CuAg<sub>2</sub>Mo<sub>2</sub> (I4mm)
functional: RPBE
electronic density of states near the Fermi level (within about 0.2 eV): 0.801 states/eV per atom

Hf<sub>3</sub>WSe<sub>2</sub>Te<sub>6</sub> (P3m1), on the lattice of WMo3Se2Te6
functional: rev-vdW-DF2
average distance from each atom to its closest neighbor: 2.757 Å
mean bond length between the Hf site and its 6 nearest neighbours: 2.817 Å